DFT results

Crystal  Case  Method  Remark  Result
(0001) facet of LaF3  reaction La(CH3)2* + F* → La vacancy + LaF(CH3)2(g) at a top La atom (originally bonded to 9 F), cell area 1.33 nm²  HSE06-D3(BJ)//r2SCAN+rVV10  not checked against measurements  desorption energy of the etch product 5.59 eV
first transition state in the aqueous cleavage of the Ga-O bond of Ga(OH)2(H2O)-OZn(OH)(H2O)2 (a cluster model of an oxide of In, Ga, Zn or Sn, such as IGZO or ITO) by H2O2 (keeping its O-O bond)  3 further explicit waters, etchant at 1 mol/L, a path on which the metal first binds the new group; at this point: Ga-O forms and H transfer  ωB97M-V/SMD//B3LYP-D4  -  Ga-O Wiberg bond order (bond to the leaving group) 0.53; intrinsic atomic orbital charge on the central Ga 1.28 e; intrinsic atomic orbital charge on the leaving O -0.98 e; Ga-O Wiberg bond order (forming bond) 0.28
acetylacetonate release SiClOC(CH3)(CHC(CH3)(O))* → acac* + SiCl* on mixed Co/Si-terminated CoSi(100)  acac: acetylacetonate  RPBE//rev-vdW-DF2  not checked against measurements  reaction energy (each species adsorbed separately) 0.18 eV
polar orthorhombic (Pca21) ZrO2 with La on 6.25% of the cation sites, Y on 6.25% of the cation sites and compensating vacancies on 3.12% of the O sites  stress-free, one quasi-random Zr28La2Y2O62 cell  r²SCAN  the polar phase is strongly distorted; linear only in small fields  mean static permittivity (at fixed strain) 29.7; static permittivity along the long axis a (at fixed strain) 22.9; static permittivity along b (at fixed strain) 28.7; static permittivity along the polar axis c (at fixed strain) 37.4